Simulation summary

Q: What does PET-OMAD-S (machine-learned potential) give for the (0 1 0) BaBiLa surface (No. 44) (film thickness 5.2 Å)?
A: The surface energy σ is 0.34 J/m^2.

Q: What does DFT (PBEsol) give for C substituting for N (site 3 of 3) in Hf3Ti2N5 (Immm) (20% C)?
A: The mean density of states in a window of roughly ±0.4 eV centred on E<sub>F</sub> is 0.347 states/eV per atom.

Task: estimate the PET-OMAD-S (machine-learned potential) result for the (11-20) surface of AlB2-type HfB2 (P6/mmm) (6.3 Å film).
Answer: surface energy σ 3.46 J/m^2

Q: What does optB86b-vdW give for a neutral Ge antisite on the Si site (next to 4 Ge, 1 Mo, 1 Si and 4 W) in Ge<sub>2</sub>MoSi<sub>4</sub>W<sub>2</sub> (No. 42) (27-atom supercell, elemental reference states) (remark: doubtful: it includes the strain energy of another functional's geometry)?
A: The formation energy E<sub>f</sub> is 0.63 eV.

Task: estimate the PET-OMat-S+D3(BJ) (machine-learned potential) result for the (0 1 0) Al<sub>2</sub>In<sub>3</sub>P<sub>4</sub>Sb surface (No. 8) (film thickness 8.2 Å).
Answer: surface energy σ 0.78 J/m^2

Task: estimate the DFT (r2SCAN) result for Co<sub>10</sub>Fe<sub>3</sub>Ni (No. 156).
Answer: mean density of states in a window of roughly ±0.4 eV centred on E<sub>F</sub> 0.810 states/eV per atom, spin polarization P close to the Fermi level -68.48 % and maximum local spin moment 2.728 Bohr magnetons

Task: estimate the DFT (PBE) result for GeO<sub>16</sub>Si<sub>3</sub>Sn<sub>4</sub> (No. 44).
Answer: theoretical density 5.846 g/cm3, mean nearest-neighbour (NN) spacing 1.869 angstrom, length of lattice vector a 6.480 angstrom, cell length b 6.506 angstrom, cell length c 11.96 angstrom and Ge–neighbour distance averaged over the 6 closest atoms 1.964 angstrom

Task: estimate the DFT (r2SCAN) result for Au2AgPd (P-6m2).
Answer: calculated energy band gap 0.00 eV

Q: What does DFT (r2SCAN) give for a sheet of GaS (R-3m) (2 layers)?
A: The ionisation energy is 6.18 eV.
Experiment gives GaS (P63/mmc) an ionisation energy of 6.5 eV.

Task: estimate the DFT (PBE) result for the (10-10) Cd<sub>6</sub>S<sub>3</sub>Se<sub>2</sub>Te surface (No. 157) (film thickness 19.5 Å).
Answer: mean nearest-neighbour (NN) spacing 2.587 angstrom, slab thickness between the outermost nuclei 18.00 angstrom and smallest interatomic separation 2.465 angstrom

Task: estimate the MS2 result for a C-for-N substitution (site 3 of 4) in GeN<sub>4</sub>Si<sub>2</sub> (No. 160) (substitution level 1/16) (remark: doubtful: it includes the strain energy of another functional's geometry).
Answer: substitution energy 3.80 eV

Q: What does DFT (PBEsol) give for the (0 0 1) B1 CNb surface (film thickness 6.7 Å)?
A: The surface energy σ is 1.71 J/m^2.
Measurements on CNb (Fm-3m) find a mean surface energy of 2.35 J/m².